Computed values

Ta4Pd3Te16 [C2/m], r2SCAN structure, axes b < c < a by HSE06 + Boltzmann transport with a constant mean free path (remark: the same calculation in r2SCAN missed its lab check; without dispersion, so weakly bound layers or chains may lie too far apart; the mean Hall coefficient's sign depends on the scattering that is assumed; may not be converged; so anisotropic that a polycrystal's value can lie far from the mean) → Hall carrier concentration n_H at 295 K (from the magnitude of the mean R_H) 0.621 ×10²² cm⁻³, Hall mobility per nanometre of carrier mean free path (T = 295 K) 1.99 cm² V⁻¹ s⁻¹